Calculated properties

Pca2_1 HfO2 (001) slab in vacuum (6 cation layers), bulk polarization along c, both surfaces with 2 H2O adsorbed apiece per 26 Å² cell, surface polarity assigned as cleaved by LDA on r2SCAN+rVV10 geometries (remark: not checked against measurements; the film left that phase as it relaxed, and what it became depends on the search; sensitive to the arrangement of H) => vacuum level at the polarization's positive face minus that at its negative face -0.45 eV